Simulation summary

r2SCAN+rVV10 run on amorphous SiO2 with 4.1 OH per 100 Å² of surface, reaction O-H* + Mo(C6H6)2 → O-Mo(C6H6)(C6H6·H)* at a full inhibitor layer of bis(dimethylamino)dimethylsilane (bound by SiMe2(NMe2)2 + H* → SiC4H12N* + C2H7N; 2.1 per nm²), supercell area of 1.45 nm² (remark: one patch of a glass that a learned potential made; the slab has a lower form) finished: reacting H-C distance at the transition state = 1.41 Å, reacting Mo-O distance at the transition state = 2.31 Å, reacting O-H distance at the transition state = 1.25 Å, reacting Mo-C distance at the transition state = 2.24 Å